* Ge31Si [#166]: r²SCAN incompressibility 72 GPa
* BaBi8O [#164]: r²SCAN incompressibility 26 GPa
* ordered Cs2TeSe1.5S0.5 [#6]: r²SCAN+rVV10 incompressibility 17 GPa
* Lu5Mo2O12 [#5]: r²SCAN+U incompressibility 176 GPa
* F3Mg2NbO2 [#62]: r²SCAN incompressibility 119 GPa
* La7Te8 [P4332]: r²SCAN+rVV10 incompressibility 51 GPa
* O13Pb4Sb2Sn2 [#20]: r²SCAN incompressibility 143 GPa
* HfZr2GeO8 [I-42m]: r²SCAN incompressibility 224 GPa